Simulation summary

Formula  Symmetry  Theory  Spin splitting at the conduction edge in r2SCAN [meV]  Rashba coefficient of the conduction edge in r2SCAN [eV Å]  Share of the conduction edge's spins on one axis in r2SCAN [%]  Overall share of the conduction edge's spins on one axis in r2SCAN [%]  Valley splitting of the valence edge in r2SCAN [meV]
rhombohedral GeI6PbTl2  R3, No. 146  r²SCAN with spin-orbit coupling  43  0.81  50  50  0.000